crystal	space group	system	method	remark	result
chalcopyrite ZnSiSb2	-	-	DFT-r2SCAN	-	formation enthalpy 0.0 eV per atom
NiHfBr6	R3	temperature: 300	HSE06+D3	-	HSE06-BTE ratio of four-phonon to total scattering for heat-conducting modes at room temperature 8.8 %; phonon MFP at 50% of cumulative κ_L at room temperature from the HSE06 Boltzmann transport equation 21.0 nm
CoLaN3	No. 12	-	DFT-HSE06	-	computed minimum direct energy gap 1.81 eV; computed fundamental gap including spin–orbit effects 1.36 eV
Co	No. 225	double counting: fixed, bands: r2scan, kelvin: 600	r²SCAN+DMFT at 600 K with a fixed double counting	with mostly assumed scattering	paramagnetic DMFT electronic thermal conductivity at 600 K 71.6 W m-1 K-1
FeLaBaO4	No. 107	-	HSE06 with independent particles	-	V_d (HSE06 bands) 24.8; electronic dielectric constant ε_∞ (HSE06, IPA) 4.29; HSE06 absorption coefficient at 193 nm 34.42 per μm
Hf2PbBaO6	No. 44	(112) surface plane	DFT-r2SCAN	-	surface energy γ 1.2 J/m2
Hf4GaN2	Cmcm	-	DFT-r2SCAN	-	net magnetic moment μ 0.0 Bohr magnetons per atom
calcium ferrite-type In2SrO4	-	-	r²SCAN+rVV10	-	electron DOS mass 0.27 m_0; hole density-of-states effective mass 15.50 m_0; smallest vertical gap to the next band up among states near the conduction band edge 1.60 eV; m*_e along the lightest axis 0.25 m_0; effective electron mass m_n* in the direction of largest mass 0.30 m_0; absolute CBM offset between spin channels 0.00 eV
HgAg2SiTe2Se2	No. 5	-	Boltzmann equation in r²SCAN	-	mean relative phonon linewidth at room temperature (BTE, r2SCAN) 10.45 %
Pb3CuY5	No. 193	-	DFT-r2SCAN	-	crystallographic density D_x 7.70 g/cc; energy above the lowest-energy combination of other phases 22 meV per atom; cohesive energy E_c 4.31 eV per atom; total density of states (TDOS) at E_F 0.67 per eV per atom
Ti2CoO5	No. 63	gap: HSE06, wavelength: 589, thickness: 500	r²SCAN+U with independent particles and HSE06's gap	-	spread of the absorption onset energy E_onset between polarisations 0.07 eV; absorption coefficient at 589 nm 0.00 per μm; photovoltaic efficiency limit for an absorber thickness of 500 nm 1.1 %; IPA optical dielectric constant 4.88; Abbe value 18.0
CuSr2O2Cl	No. 166	-	DFT-r2SCAN	-	lattice thermal conductivity along the a axis at room temperature from the Boltzmann transport equation with r2SCAN 4.88 W m-1 K-1; lattice thermal conductivity along the b axis at room temperature (BTE, r2SCAN) 4.88 W m-1 K-1; c-axis phonon thermal conductivity κ_ph at room temperature (Boltzmann transport equation, r²SCAN meta-GGA) 3.97 W m-1 K-1; cutoff MFP giving half of the total lattice thermal conductivity at room temperature by the BTE with the r2SCAN meta-GGA 17.6 nm; r2SCAN-BTE orientationally averaged lattice thermal conductivity at room temperature in the isotopically pure limit 4.62 W m-1 K-1; four-phonon scattering fraction for heat-carrying modes at room temperature from the Boltzmann transport equation with r2SCAN 13.0 %
Cd2ZrO4	C2/m	-	DFT-r2SCAN	-	net magnetic moment μ 0.0 Bohr magnetons per atom
Sr7ZrN6	Pbcn	-	DFT-r2SCAN	-	shear modulus of elasticity 28 GPa; elastic modulus (E) 70 GPa
AlZn2AgSe4	No. 121	-	DFT-HSE06	-	highest zone-centre vibrational wavenumber from HSE06, excluding the LO shift 363 cm⁻¹; absolute Raman efficiency of the dominant line in the 150 to 450 cm⁻¹ window at the HSE06 level 238.4 10⁻⁹ per cm and steradian; sum of HSE06 scattering efficiencies of all Raman peaks from 150 to 450 cm⁻¹ excluding longitudinal optical phonons 368.1 10⁻⁹ per cm and steradian; Raman area ratio A_peak/A_total (strongest peak within 150–450 cm⁻¹ over full spectrum, HSE06) 44 %; position of the strongest Raman peak between 150 and 450 cm⁻¹ (HSE06) 166 cm⁻¹
Zr3YN4	No. 65	-	DFT-PBEsol	-	e-ph-limited resistivity at room temperature, minimised over current direction 13.88 μΩ·cm; maximum-to-minimum directional resistivity ratio 1.04; resistivity due to phonon scattering at 77 K, calculated with Ziman's formula 1.09 μΩ·cm; phonon-limited TCR at room temperature 0.447 % per K; τ_Drude(300 K) 7.2 fs; ħω_p (PBEsol) 6.88 eV
AlV6Ge	No. 200	(210) surface plane	DFT-r2SCAN	-	surface energy γ 2.3 J/m2
Al2Ge4O12	No. 2	temperature: 300, grain: 20	Boltzmann equation in PET-OMAD, on a structure that the potential relaxed and DFT didn't	-	κ_C/(κ_P + κ_C) at room temperature (phonon BTE, ML potential) 3.05 %; Γ_4ph/Γ_total of heat-carrying modes (300 K, BTE, ML potential) 9.7 %; phonon mean free path at 50% cumulative lattice thermal conductivity at room temperature (BTE, machine-learning potential) 42.0 nm; a-axis lattice thermal conductivity at room temperature (BTE, machine-learned potential) 13.91 W m-1 K-1; lattice thermal conductivity κ_b at room temperature from BTE calculations with an ML potential 13.57 W m-1 K-1; κ_L,c(300 K) from MLIP + phonon BTE 1.60 W m-1 K-1
benitoite-type BaSi4O9	-	-	DFT-HSE06	-	computed minimum direct energy gap 6.40 eV; computed fundamental gap including spin–orbit effects 6.19 eV
Ga2CuTi	No. 123	-	isotropic Eliashberg theory in r²SCAN	-	isotropic Eliashberg T_c 0.0 K
Cu4O(PO4)2	Pnma	-	r²SCAN+U	-	thermal-conductivity-weighted median phonon mean free path Λ_50 at room temperature (Boltzmann transport, r2SCAN with Hubbard U) 36.6 nm; four-phonon contribution to the total scattering rate of heat-carrying phonons at room temperature (BTE, r2SCAN+U) 16.9 %
BaLa2O4	Fd-3m	-	DFT-r2SCAN	-	cell volume per atom 21 Å3/atom
Ba2Cu7As6O24	No. 2	-	r²SCAN+U	-	thermal-conductivity-weighted median phonon mean free path Λ_50 at room temperature (Boltzmann transport, r2SCAN with Hubbard U) 27.8 nm; four-phonon contribution to the total scattering rate of heat-carrying phonons at room temperature (BTE, r2SCAN+U) 15.7 %
Pd2MgCa2	No. 71	(001) surface plane	DFT-r2SCAN	-	vacuum work function 2.4 eV
CdAg3I3	No. 12	-	r²SCAN+rVV10	-	net magnetic moment μ 0.0 Bohr magnetons per atom
GaBe2CuTe4	No. 82	temperature: 600, bands: hse06, carriers: holes, doping: 19	derived from AMSET without the carriers' screening of phonons (r²SCAN's bands fitted to HSE06's, with spin-orbit coupling), and from the phonons' Boltzmann equation (r²SCAN)	-	peak p-type ZT at 600 K with the lattice thermal conductivity scaled from 300 K 0.152
WSbAsO6	No. 38	-	DFT-HSE06	-	formation enthalpy -1.6 eV per atom
BaSi2O5	No. 62	-	a photodiode's simulation (drift-diffusion, with HSE06's gap and AMSET on r²SCAN's bands)	for evenly absorbed light, since the calculation absorbs none	photodiode 3 dB bandwidth 0.09 GHz; saturation photocurrent per unit area 18.0 A/cm²
PtYbP	No. 187	-	DFT-r2SCAN	-	formation enthalpy -1.4 eV per atom
LaC	No. 139	-	r²SCAN+rVV10, with independent particles	-	imaginary refractive index k of the film at 193 nm 1.28; Re(ñ) of the film at 193 nm 1.94
Sc3AuO	Imma	(010) surface	r²SCAN+rVV10	-	surface energy γ 1.8 J/m2
Pa2Pd2Sn	Cmmm	-	DFT-r2SCAN	-	crystallographic density D_x 12.10 g/cc; energy above the lowest-energy combination of other phases -29 meV per atom; cohesive energy E_c 5.39 eV per atom; total density of states (TDOS) at E_F 0.80 per eV per atom